MACE-MPA-0 (machine-learned potential) gives Ag8ScZr in #83 a formation energy of -0.10 eV per atom.

SevenNet-0+D3(BJ) (machine-learned potential) gives Zn2SrCl2F4 in #8 a highest phonon frequency at q = 0 for the cell used in the calculation of 422.6 1/cm.

MACE-MPA-0 (machine-learned potential) gives manganese aluminum in #123 (remark: without LO-TO splitting) a top zone-centre optical mode of 267 1/cm.

LDA+U predicts that MnPtCl6 in R-3 has a maximum local spin moment of 4.567 μ_B.

DFT (PBEsol) gives PdIrBaO6 in #149 (-1.6% biaxial strain in the (0001) plane) a spin polarisation of the electronic states near the Fermi level of 7.24 %, a maximum local spin moment of 1.042 μ_B, a strain energy per atom of 4.171 meV atom⁻¹ and a ⟨σ∥⟩ (tension positive) of -3.048 GPa.

DFT (PBEsol) predicts that chalcopyrite beryllium silicon nitride in #122 (remark: without LO-TO splitting) has a top zone-centre optical mode of 884 1/cm.

DFT (r2SCAN) gives Ni2HfSi2 in #139 a unit-cell edge length a of 3.723 Å, a lattice constant c of 9.624 Å, a theoretical density of 8.762 g/cm3 and a mean distance to the closest neighbouring atom of 2.371 Å.

DFT (PBEsol) predicts that GaInY2N4 in #38 has a lowest optical phonon frequency at Γ (imaginary shown as negative) of 66.64 1/cm.